amorphous InGaZnO4 (cooled at 3 K/ps), In atom (bonded to 6 O; 3.92 Å from the defect) (the lower in shift of 2 such) at an O vacancy holding one H (charge +1; as H on metal; the missing O was bonded to 2 In and 1 Ga; nearest metals Ga at 1.8 Å, In at 2.0 Å, In at 2.4 Å, Zn at 3.2 Å and Zn at 3.3 Å) | r²SCAN (remark: not checked against measurements; a learned potential made the glass; without the cell's charged background, about 0.2 eV higher per unit of positive charge; with the core hole its sign may differ) | In 1s XPS binding energy shift (initial-state approximation) referenced to the mean of all In sites in the defect-free film -0.10 eV | initial-state chemical shift of the In 1s XPS binding energy from the same atom's defect-free value -0.01 eV